DFT results

crystal & space group & case & functional & result \\
\hline
Nb3Mo13 & Amm2 & -2.4% biaxial strain in the (001) plane & r2SCAN & volume 16 Å³/atom \\
PdNi$_{12}$Ag$_{3}$ & P4/mmm & - & PBEsol & density 9.961 g/cm³; mean distance to the nearest neighbour 2.545 Å; lattice constant a 3.617 Å; lattice constant c 14.45 Å; mean distance from the Pd site to its 12 nearest neighbours 2.536 Å \\